Computed values

With r2SCAN+rVV10, we obtain for NO group replacing one Se atom in a suspended 1T-PtSe2 monolayer (remark: depends on the cell's size; such values missed their lab check) a (1-/0) charge transition level above the VBM of 1.32 eV, a (1-/0) charge transition level below the CBM of 0.26 eV and a position of the 0/-1 defect transition level relative to E_vac of -4.63 eV. With r2SCAN, we obtain for a Ga atom (neighbours O at 1.85, 1.92, 1.92, 1.94 and 2.02 Å; nearest metal Ga at 2.88 Å; 4.95 Å from the defect) at an O vacancy with one H 2.3 Å away (charge 0; as H on metal; the missing O was bonded to 3 Ga; the metals nearest to the vacant site are Ga at 1.8 Å, Ga at 2.0 Å, Ga at 2.2 Å, Ga at 3.1 Å and Zn at 3.4 Å) in amorphous Ga-Zn mixed oxide with a molar Ga-to-Zn ratio of 5:1 (remark: a learned potential made the glass; this form is never the stable one in HSE06) a s-projected atomic spin population (PAW sphere) of 0.003 electrons, a p-electron spin moment of the atom within its PAW sphere of 0.002 electrons and a local d spin magnetization in the PAW sphere of 0.001 electrons. With r2SCAN on HSE06 geometries, we obtain for the (P_Si + Mg_Si) complex in beta-Si3N4 (charge +1, spin 1, about C1 symmetry, nucleus: P with 4 N at 1.57 to 1.69 Å, part of the defect, 3.58 Å from the atom with the most spin) (remark: the isotropic part lacks core polarization) an isotropic ³¹P hyperfine coupling constant of -3.28 MHz and a ³¹P anisotropic hyperfine coupling constant b (A∥ = a + 2b) of 0.46 MHz. Calculations on gaseous HfCl(OH)3 (name: chlorotrihydroxohafnium) with binary-encounter-Bethe (BEB) theory on G0W0 levels//ωB97X-D3(BJ) (remark: not checked against measurements) yield a σ_ion (total, electron impact, 12 eV) of 0.162 Å², a σ_ion (total, electron impact, 15 eV) of 1.88 Å², a σ_ion (total, electron impact, 20 eV) of 4.86 Å², a σ_ion (total, electron impact, 30 eV) of 9.02 Å², a σ_ion (total, electron impact, 50 eV) of 12.7 Å² and a σ_ion (total, electron impact, 70 eV) of 13.7 Å². Calculations on cleavage on the (111) plane of BeSe (F-43m) (cut between atomic planes 2.24 Å apart, with Be outermost on one side and Se on the other) with r2SCAN (remark: on a k-mesh that may miss the band edges) yield a computed Eg with the two halves rigidly pulled apart by 1.05 Å of 1.37 eV, a computed Eg with the two halves rigidly pulled apart by 1.4 Å of 0.69 eV, a computed Eg with the two halves rigidly pulled apart by 1.9 Å of 0.00 eV, a computed Eg with the two halves rigidly pulled apart by 2.6 Å of 0.00 eV and a computed Eg with the two halves rigidly pulled apart by 3.6 Å of 0.00 eV. Calculations on an extra Cl atom in amorphous TaC (mean over cells, without zero-point energy) with RPBE on rescaled r2SCAN geometries (remark: not checked against measurements; the glass itself settled at a site, which makes this unsure; a cell of the glass isn't fully settled; a most stable site has a host atom moved to another place, and a lower one may have been missed; a site's energy may be too low, if the glass itself settled; a learned potential made the glass) yield a solution energy E_sol at the lowest-energy site (per atom, referenced to Cl2 gas) of -0.11 eV. With transition-state theory on RPBE with PBEsol's prefactor, we obtain for a single Au adatom at a square-microfacet (A-type) step on the Rh(111) surface (remark: the same calculation in r2SCAN+rVV10 missed its lab check on barriers; only a scale, as the barrier is under 3 kT) an on-terrace surface-diffusion hopping rate per path at 250 °C of 1.1e+11 s⁻¹ and an on-terrace surface-diffusion hopping rate per path at 400 °C of 1.9e+11 s⁻¹. With r2SCAN ΔSCF, we obtain for an In atom (with a share of the trapped electrons; neighbours O at 2.04, 2.10, 2.29 and 2.36 Å; nearest metal In at 2.66 Å; 2.27 Å from the defect) at an O vacancy (charge 0; the missing O was bonded to 3 In; nearest metals In at 1.5 Å, In at 2.3 Å, In at 2.8 Å, In at 3.8 Å and In at 3.9 Å) in amorphous In-Ga-Zn oxide (In:Ga:Zn = 4:1:1) (remark: not checked against measurements; a learned potential made the glass; includes a lasting rearrangement of the glass) an In 3d core-level shift (CLS) from the mean In binding energy in the pristine film of 0.13 eV. With RPBE//r2SCAN+rVV10, we obtain for a neutral Zn atom on Al's site in clean (110) surface of AlSb (1.61 nm² simulation cell) (remark: r2SCAN+rVV10 missed its lab check) an E_seg (layer 6 → top layer), negative if favorable of -0.30 eV, a segregation energy from the sixth atomic layer to the second atomic layer, negative if favourable of 0.04 eV, an E_seg(6→3), negative = favourable of 0.02 eV and an energy change on moving the atom from the sixth to the fourth layer of 0.00 eV. Calculations on an isolated Au adatom on Cu(110) under 1.5% biaxial compressive strain with transition-state theory on r2SCAN+rVV10 (remark: not checked against measurements) yield a surface-diffusion hop rate per path, second-lowest-barrier direction, 25 °C of 3e-06 s⁻¹, a surface-diffusion hop rate per path, second-lowest-barrier direction, 100 °C of 0.012 s⁻¹, a surface-diffusion hop rate per path, second-lowest-barrier direction, 250 °C of 150 s⁻¹ and a surface-diffusion hop rate per path, second-lowest-barrier direction, 400 °C of 27000 s⁻¹. Calculations on the gas-phase abstraction Rh(EtCp)(chd) + CH3 → Rh(cyclo[C(CHCH3)CHCHCHCH])(chd) + CH4 (chd: 1,3-cyclohexadiene) with ωB97M-V//ωB97X-D3(BJ) (remark: this method missed its lab check on transition metals' reaction enthalpies) yield a H(products) − H(reactants) at 298 K of -65.0 kJ mol⁻¹, a ΔG of reaction at 100 °C and 1 bar of -68.8 kJ mol⁻¹, a ΔG of reaction at 200 °C and 1 bar of -69.5 kJ mol⁻¹, a ΔG of reaction at 300 °C and 1 bar of -70.0 kJ mol⁻¹ and a ΔG of reaction at 400 °C and 1 bar of -70.5 kJ mol⁻¹. With RPBE on rescaled rev-vdW-DF2 geometries, we obtain for indiffusion of atomic nitrogen at the silicon/titanium-terminated TiSi(210) surface (axes b < c < a, the most weakly bound atom of an adsorbed layer of 5.1 N atoms/nm² (5 per cell), with the others left on the surface, from its most stable site on the surface to that up to 2.15 Å deep) (remark: not checked against measurements) an overall barrier height excluding zero-point energy of 1.14 eV. With rev-vdW-DF2//r2SCAN+rVV10, we obtain for the reaction SiH2CH3* + H* → SiH2* + CH4(g) (elimination from an adsorbed fragment; the group's CH3 leaves with the other site's H) at the two atoms of one dimer (Ge-SiH2CH3 and Ge-H) on H-terminated Ge(001)-(2×1) except at the reaction site (2.56 nm² simulation cell) (remark: not checked against measurements; the path's product lies well above the lowest) an Eb,rev referenced to the adsorbed products of 1.08 eV. Calculations on the reaction Ge-Se + HF → Ge-F + H-Se of one molecule with one Ge-Se bond in a-GeSe2 (for one representative 2.37 Å Ge–Se bond, attacked Ge coordinated by 4 Se, leaving Se by 2 Ge, Ge–Se–Ge angle 98°) with PBE0-D3(BJ) on r2SCAN+rVV10 geometries (remark: the same calculation in r2SCAN+rVV10 missed its lab check on reaction energies; a learned potential made the glass) yield a ΔE_rxn (vs. free molecule + empty glass, negative = favourable) of 0.25 eV. Calculations on an added O atom (bonded to 2 Si at 1.60 to 1.62 Å with an angle of 125°; 0.7 Å into the amorphous SiO2 from the interface) at a Si dangling bond (backed by two N and one O) with added O (charge -1; 0.1 Å into the amorphous Si3N4 from the interface) in a stack of SiO2 on Si3N4 with HSE06 ΔSCF (remark: atoms' shifts narrowly missed their lab check; one small model of the interface; a lower structure may be missing) yield an EB − ⟨EB⟩ for O 1s (average taken inside the amorphous SiO2 without the defect) of -0.84 eV. Calculations on an H atom (of a hydroxyl; nearest O at 0.980 and 1.91 Å; its O has Zn at 1.98 Å (which has 4 O), In at 2.21 Å (3 O)) at interstitial H (charge -1; as a hydroxyl; nearest metals Zn at 2.4 Å, In at 2.5 Å, Zn at 2.6 Å, In at 2.8 Å and In at 3.1 Å) in amorphous In-Zn mixed oxide with a molar In-to-Zn ratio of 2:1 with LAK on r2SCAN geometries (remark: such values missed their lab check, which had only other elements; a learned potential made the glass; metals trap two of the electrons, and in HSE06 such forms are almost never as stable as charge +1; includes a lasting rearrangement of the glass) yield a ²H quadrupole coupling constant C_Q of 0.249 MHz and a quadrupole asymmetry parameter η of 0.04. Calculations on an atomic F adlayer on the Si-terminated TaSi2(10-12) surface (9.8 F/nm²) with RPBE on rescaled rev-vdW-DF2 geometries (remark: the same calculation in rev-vdW-DF2 missed its lab check on pure metals; the layer reconstructs the surface, and other reconstructions may be lower; metastable, as a structure with a displaced host atom lies lower) yield a per-F average adsorption energy relative to gaseous HF minus one-half gaseous H2, negative if exothermic of -0.90 eV. Calculations on a Ti atom (bonded to 4 Br, and to O and 2 Ru of the surface) of intact adsorbed TiBr4 on (2×2)-O_hcp/Ru(0001) at θ_O = 0.25 (adsorbate coverage of 0.99 per nm²) with r2SCAN on r2SCAN+rVV10 geometries (remark: partly dissociated, with a bond stretched by over 18%; at best metastable, as a reacted form is lower; a bond of the surface opens) yield a ground-state Bader charge of Ti of 1.82 e, a Ti Bader charge (core-hole state, incl. hole charge) of 1.45 e and a core-hole-induced increase in the adsorbate's Bader electron count (overestimates CT) of 1.20. Calculations on Cr_i at the Frank partial (vacancy type) in cubic Si (#227) (Burgers vector 1/3⟨111⟩, line along ⟨110⟩, fault plane (111), core structure: 5/7 ring, with every atom fourfold, one defect per 15.4 Å of line) with r2SCAN (remark: this method missed its lab check) yield a binding energy to the dislocation in charge state +1 (positive = attractive) of 0.52 eV and a binding energy to the dislocation in charge state 0 (positive = attractive) of 0.90 eV. With PBEsol on r2SCAN geometries, we obtain for the point defect In_i in cubic NbC (#225) (remark: not checked against measurements; the ideal crystal is unstable in this method; it pushes an atom of C off its site) a dissolution energy of In, referenced to bulk In of 10.65 eV. With binary-encounter-Bethe (BEB) theory on Hartree-Fock orbitals with an ωB97M-V threshold, we obtain for gaseous PtHMe(cod) (name: (1,5-cyclooctadiene)hydrido(methyl)platinum) (remark: not checked against measurements) a ⟨σ_ion v⟩ for Maxwellian electrons at kT_e = 2 eV of 9.2e-16 m³/s, a ⟨σ_ion v⟩ for Maxwellian electrons at kT_e = 3 eV of 6.4e-15 m³/s, a ⟨σ_ion v⟩ for Maxwellian electrons at kT_e = 5 eV of 3.9e-14 m³/s and a ⟨σ_ion v⟩ for Maxwellian electrons at kT_e = 10 eV of 2e-13 m³/s. Calculations on the aqueous cleavage of the Ge-O bond of Ge(OH)F2-OGe(OH)3 (a cluster model of GeO2) by HF2⁻ (3 further explicit waters, etchant at 1 mol/L, associative path) with ωB97M-V/C-PCM//B3LYP-D4 (remark: this method missed its lab check) yield a TS4 free energy relative to the separate reactants at 25 °C (Ge-F forms, H transfer) of -19.5 kJ mol⁻¹, a Gibbs free energy of the fourth intermediate (adduct) relative to the separated reactants at 25 °C of -59.4 kJ mol⁻¹, a ΔG(TS5) vs. separated reactants (H transfer, 25 °C) of -42.4 kJ mol⁻¹, a G(fifth intermediate, adduct) − G(separated reactants) at 25 °C of -58.7 kJ mol⁻¹ and a relative free energy of TS6 (Ge-O scission, 25 °C, isolated reactants = 0) of -37.7 kJ mol⁻¹. Calculations on Al self-interstitial diffusion along the Σ3 (112)[1-10] symmetric tilt GB in CsCl-type RuAl with r2SCAN (remark: not checked against measurements; the defect's lowest form includes an antisite, and might come apart; a path might leave an antisite behind) yield a migration barrier in the easiest direction minus the bulk's, plus the segregation energy of -0.96 eV. Calculations on the recoil ejection of GaF from the surface of rearranged form of bare β-Ga2O3(010), then modified (O replaced by 2 F: 0.7 per nm²) (outward-normal kick to the whole GaF group incl. shared ligands, 3 Ga-O and 1 F-Ga bonds to the surface, Ga 0.53 Å below the highest atom, 1.37 nm² cell, 0 K, one trajectory, 16.23 eV recoil) with r2SCAN molecular dynamics yield a normal kinetic energy of GaF at 9.01 fs of 14.31 eV, a normal kinetic energy of GaF at 19.04 fs of 11.08 eV, a normal kinetic energy of GaF at 29.08 fs of 8.43 eV, a normal kinetic energy of GaF at 41.99 fs of 6.52 eV, a normal kinetic energy of GaF at 55.82 fs of 5.33 eV and a normal kinetic energy of GaF at 71.67 fs of 4.30 eV.